Calculated properties

1. Ba2AuO2Cl (R-3m), I substituting for Cl, 1 in 7: DD-RSH-CAM theoretical widest gap in the density of states around E_F 5.121 eV, theoretical HOMO-LUMO gap 5.121 eV
2. GeLi2RaSeTe3 (Cm): DFT-PBEsol theoretical band-gap energy 0.34 eV